Simulation summary

Task: estimate the HSE06 result for a pair made of Li replacing Ga and In replacing Ga (Li(Ga)–In(Ga)) in wurtzite GaN [#186] (charge -1, spin 1/2, about Cs symmetry, nucleus: N with 3 Ga at 1.94 Å and 1 Li at 2.36 Å, with the most spin).
Answer: isotropic ¹⁴N hyperfine coupling a 29.7 MHz, axial ¹⁴N hyperfine coupling b (A∥ = a + 2b) 36.1 MHz, quadrupole coupling eQVzz/h of ¹⁴N 4.20 MHz, field-gradient asymmetry η 0.01, net spin on the atom (in its Voronoi cell) 0.773 electrons and net s spin on the atom (in its PAW sphere) 0.020 electrons

Task: estimate the PBEsol on HSE06 geometries result for Os replacing Al (Os(Al)) in wurtzite AlN [#186] (charge 0, spin 1/2, about Cs symmetry, nucleus: N with 3 Al at 1.86 to 1.88 Å and 1 Os at 2.00 Å, 2.0 Å from the atom with the most spin).
Answer: isotropic ¹⁴N hyperfine coupling a 1.63 MHz, axial ¹⁴N hyperfine coupling b (A∥ = a + 2b) 3.01 MHz, quadrupole coupling eQVzz/h of ¹⁴N -1.25 MHz and net spin on the atom (in its Voronoi cell) 0.060 electrons

Q: What does HSE06 give for a pair made of O replacing N and a B antisite on the N site (O(N)–B(N)) in h-BN (at the measured lattice, charge 0, spin 1/2, about C1 symmetry, nucleus: N with 3 B at 1.44 to 1.45 Å, 3.27 Å from the atom with the most spin, the lower in isotropic coupling's size of 2 such)?
A: The isotropic ¹⁴N hyperfine coupling a is 3.10 MHz, the axial ¹⁴N hyperfine coupling b (A∥ = a + 2b) is 0.78 MHz, the quadrupole coupling eQVzz/h of ¹⁴N is -0.12 MHz, the field-gradient asymmetry η is 0.10, the net spin on the atom (in its Voronoi cell) is 0.016 electrons and the net s spin on the atom (in its PAW sphere) is 0.001 electrons.